First-principles data

CHCHCCCH2CHC* → CCHCH2CCCHC* + H* on Ir(111) / harmonic transition-state theory on r2SCAN+rVV10//rev-vdW-DF2 (remark: the same calculation in rev-vdW-DF2 missed its lab check on barriers) / log10 of the forward rate constant in s⁻¹ at 200 °C 6.6 / log10 of the forward rate constant in s⁻¹ at 300 °C 7.8 / log10 of the forward rate constant in s⁻¹ at 400 °C 8.6 / log10(k_rev/s⁻¹) at 300 °C, per site at unit coverages 8.1
elementary step CHC* + O* → C2* + OH* on Ru(10-11) / optB88-vdW//rev-vdW-DF2 (remark: the same calculation in rev-vdW-DF2 missed its lab check) / activation energy relative to the separately adsorbed reactants 1.55 eV
gas-phase electron-impact dissociative ionization e + SiF(NH3) → Si(NH3)⁺ + F + 2e / ωB97M-V//ωB97X-D3(BJ) (remark: not checked against measurements) / thermochemical threshold Eth(0 K) 12.24 eV
amorphous In-Ga-Zn oxide (In:Ga:Zn = 2:2:1), In atom (bonded to 5 O; 2.68 Å from the defect) at interstitial H (charge -1; as a hydroxyl; nearest metals Ga at 2.5 Å, In at 2.7 Å, Ga at 3.2 Å, In at 3.2 Å and Ga at 3.5 Å) / r²SCAN (remark: such values missed their lab check, which had only other elements; a learned potential made the glass; it may ionize in a larger cell; metals trap two of the electrons, and in HSE06 such forms are almost never as stable as charge +1; includes a lasting rearrangement of the glass) / nuclear quadrupole interaction constant C_Q(¹¹⁵In) 360 MHz / ηQ 0.58